First-principles data

## Mg2Cd2ZnTe5 in Cm
TASK results
calculated VBM–CBM gap: 2.92 eV

## chromium ditelluride (CrTe₂) in Pnnm, no. 58, (001) biaxial strain, ε = -0.5%
hybrid DFT (HSE06) results
remark: not the ground state
calculated VBM–CBM gap: 0.00 eV

## ordered Zr₃Ge₀.₅Si₀.₅ in P6̄m2, no. 187
hybrid DFT (HSE06) results
calculated VBM–CBM gap: 0.00 eV

## Hf₂FeSi in I4̄m2, no. 119
TM results
calculated VBM–CBM gap: 0.00 eV

## iron monoboride (FeB) in P6̄m2, no. 187, under uniaxial strain of -0.75% in the [11̄00] direction
DFT (PBEsol) results
calculated VBM–CBM gap: 0.00 eV
expt.: unstrained FeB (Pnma): band gap = 0 eV (a metal, no gap)

## CoAg₄Al₃ in Pm, no. 6, keeping the CoAg₄Cu₃ lattice
hybrid DFT (HSE06) results
calculated VBM–CBM gap: 0.00 eV

## KAlSeTe in I2₁2₁2₁, no. 24
DSH results
calculated VBM–CBM gap: 3.97 eV

## MnNiZn₂ in I4/mmm, no. 139, pressurized to 3 GPa
hybrid DFT (HSE06) results
remark: doubtful: it relaxed to a cell whose proportions differ from the given one's by over 8%
calculated VBM–CBM gap: 0.00 eV

## C16H4Cl4N4 in P-1, at 1.5 GPa
HISS results
calculated VBM–CBM gap: 2.40 eV

## RbNaZnSe₂ in C2/c, no. 15
mBEEF results
calculated VBM–CBM gap: 2.68 eV

## ScNb₃Co₈ in R3m, no. 160, keeping the ScZr₃Co₈ lattice
DFT (r2SCAN) results
calculated VBM–CBM gap: 0.00 eV

## BaSr2FeO5 in Immm, spins ferromagnetic
WC results
calculated VBM–CBM gap: 0.00 eV

## BaAs₂O₆ in C2/c, no. 15
hybrid DFT (HSE06) results
calculated VBM–CBM gap: 4.88 eV

## Zr₆MnSn₂ in P6̄2m, no. 189, pressurized to 2 GPa
hybrid DFT (HSE06) results
calculated VBM–CBM gap: 0.00 eV

## LiZrIrSn in F4̄3m, no. 216
DD-PBE0 results
calculated VBM–CBM gap: 1.84 eV

## V₆O in P3̄1m, no. 162, keeping the Fe₆O lattice
LDA+U results
calculated VBM–CBM gap: 0.00 eV

## MgAgGaSe3 in Cm
hybrid DFT (HSE06) results
calculated VBM–CBM gap: 1.29 eV

## LaNiRhSn₂ in P4/nmm, no. 129, -4.5% biaxial strain parallel to (001), zero out-of-plane strain
MS1 results
calculated VBM–CBM gap: 0.00 eV

## SrYAuS₃ in C2/m, no. 12
revM11 results
calculated VBM–CBM gap: 5.82 eV

## B20 chromium monosilicide
LAK results
calculated VBM–CBM gap: 0.00 eV
expt.: band gap = 0 eV (metallic, no gap)

## CdBe2HgSe4 in I-42m
mTASK results
calculated VBM–CBM gap: 2.38 eV

## Zr3Nb3Ir2 in Pmm2, +1.12% shear strain between [100] and [001]
hybrid DFT (HSE06) results
calculated VBM–CBM gap: 0.00 eV

## Mg2Hg6S5Se3 in P3m1
TPSSh results
calculated VBM–CBM gap: 0.30 eV

## YScInN3 in Imm2, +1.5% uniaxial strain along [001]
DFT (LDA) results
calculated VBM–CBM gap: 1.01 eV